formula & symmetry & method & electron effective mass for density of states calculations [m₀] & density of states effective mass of holes m$_{dh}$ [m₀] & average effective mass of holes with the r²SCAN functional [m₀] & minimum energy separation to the next conduction band for states near the CBM [eV] & lightest principal electron mass [m₀] & m*$_{e}$ along the heaviest axis [m₀] \\
\hline
Pb3TeSe2 & P-3m1 & r2SCAN & 0.36 & 0.35 & 0.16 & 0.94 & 0.16 & 0.18 \\